Formula; Case; Theory; Remark; Result
Al-doped HfO2/SiO2/Si(001); "Si atom (bonded to 4 Si at 2.35 to 2.36 Å; 7.2 Å into the Si from the Si/SiO2 interface at the channel's lower face) in a stack"; r²SCAN ΔSCF on HSE06 geometries; "atoms' shifts narrowly missed their lab check; one small model of the interface; the frozen core made Si's shifts 12% too large in test molecules"; silicon 2p binding energy minus its average over the interior of the Si layer 0.00 eV
N-incorporated SiO2 on the polar surfaces of 4H-SiC; "Si atom (bonded to 2 O at 1.65 to 1.66 Å, 1 N at 1.78 Å and 1 Si at 2.43 Å; 1.5 Å from the defect's centre; 2.4 Å into the amorphous SiO2 from the interface at the Si face (0001) of 4H-SiC) at an O vacancy (charge 0; 2.0 Å into the amorphous SiO2 from the interface at the Si face (0001) of 4H-SiC) in a stack"; PBEsol ΔSCF on HSE06 geometries; "atoms' shifts narrowly missed their lab check; one small model of the interface; the frozen core made Si's shifts 12% too large in test molecules; includes this model's interface dipole"; "Si 2p core-level shift relative to the mean binding energy inside defect-free 4H-SiC 1.28 eV; Si 2p initial-state shift with respect to the average binding energy in the interior of the 4H-SiC without the defect 0.76 eV; final-state contribution to the Si 2p core-level shift relative to the mean line inside defect-free 4H-SiC 0.52 eV"
SiO2 on Si(001) (model 4); "Si atom (bonded to 3 Si at 2.33 to 2.36 Å; 0.0 Å from the defect's centre; 1.1 Å into the Si from the interface) at a Si dangling bond (backed by three Si, a centre of the Pb family) (charge -1; 1.1 Å into the Si from the interface) in a stack"; r²SCAN ΔSCF on HSE06 geometries; "atoms' shifts narrowly missed their lab check; one small model of the interface; the frozen core made Si's shifts 12% too large in test molecules"; Si 2p binding energy minus its mean over interior atoms of the silicon without the defect -1.54 eV
sinoite (disilicon dinitride oxide); O-on-N antisite (O_N), charge -1, atom: Si with 1 O at 1.65 Å, 2 N at 1.75 to 1.80 Å and 1 Si at 2.49 Å, 1.6 Å from the defect; PBEsol ΔSCF on r²SCAN geometries; "such values missed their lab check; the frozen core may make Si's shifts 10 to 20% too large"; Si 2p BE shift vs. pristine crystal -1.63 eV
diamond cubic silicon; C–Pt defect pair (C_Si–Pt_Si), charge 0, atom: Si with 3 Si at 2.36 to 2.39 Å and 1 Pt at 2.38 Å, 2.4 Å from the defect; HSE06 ΔSCF on r²SCAN geometries; "such values missed their lab check; one k-point can split like atoms by about 0.3 eV; the frozen core may make Si's shifts 10 to 20% too large"; Si 2p BE shift vs. pristine crystal 0.42 eV
Si3N4/Si(001); "Si atom (bonded to 3 N at 1.68 to 1.75 Å and 1 Si at 2.39 Å; 0.8 Å into the amorphous Si3N4 from the interface) in a stack"; PBEsol ΔSCF on HSE06 geometries; "atoms' shifts narrowly missed their lab check; one small model of the interface; the frozen core made Si's shifts 12% too large in test molecules; includes this model's interface dipole"; "silicon 2p binding energy minus its average over the interior of the Si layer 1.42 eV; initial-state Si 2p CLS (vs. Si interior average) 0.64 eV; final-state term of ΔEB(Si 2p) relative to the mean line in the Si interior 0.78 eV"
HfO2/SiO2 on Si0.75Ge0.25(001) pseudomorphically strained to Si; "Si atom (bonded to 1 O at 1.67 Å, 2 Si at 2.38 to 2.50 Å and 1 Ge at 2.46 Å; 1.3 Å from the defect's centre; 0.2 Å into the Si0.75Ge0.25 from the Si0.75Ge0.25/SiO2 interface at the channel's upper face) at an O vacancy (charge 0; at the Si0.75Ge0.25/SiO2 interface at the channel's upper face) in a stack"; HSE06 ΔSCF; "atoms' shifts narrowly missed their lab check; one small model of the interface; the alloy is an ordered stand-in; the frozen core made Si's shifts 12% too large in test molecules"; Si 2p chemical shift relative to the same atom in the absence of the defect -0.65 eV
orthorhombic HfO2(100)/amorphous SiO2 stack; "Si atom (bonded to 4 O at 1.60 to 1.63 Å; 0.6 Å into the amorphous SiO2 from the interface) in a stack"; r²SCAN ΔSCF on HSE06 geometries; "atoms' shifts narrowly missed their lab check; one small model of the interface; the frozen core made Si's shifts 12% too large in test molecules"; Si 2p core-level shift with respect to the mean binding energy in the a-SiO2 interior -0.77 eV